Calculated properties

the Bethe-Salpeter equation for an X-ray absorption spectrum (on r2SCAN's bands) run on tetragonal TaOF3 in I4/m finished: cross-section at the first peak of the O K edge by the Bethe-Salpeter equation = 3.17 Mb
the Bethe-Salpeter equation for an X-ray absorption spectrum (on r2SCAN's bands) run on triclinic NOPF6 in P-1 finished: cross-section at the first peak of the O K edge by the Bethe-Salpeter equation = 10.14 Mb